Computed values

- TlGaSeTe (space group Fmmm): DFT-r2SCAN (remark: doubtful: it includes the strain energy of another functional's geometry) enthalpy of formation -0.54 eV atom⁻¹